Calculated properties

Crystal & Case & Functional & Remark & Shortest distance across the vacancy, Ti-Ti [Å] \\
\hline
N vacancy in a stack of amorphous ZrO$_{2}$ sandwiched between TiN(001) electrodes & interface 1, first electrode layer from the oxide, 5 titanium neighbours, N = 8.6×10¹³ cm⁻² & DFT-r2SCAN & one site in one model & 3.06 \\